Crystal, Symmetry, Functional, Hull distance [meV per atom], Cohesive energy (E_coh) [eV per atom], Calculated density [g cm⁻³]
Ba2O6PuTc, "Fm-3m, no. 225", r²SCAN, 6, 5.94, 7.87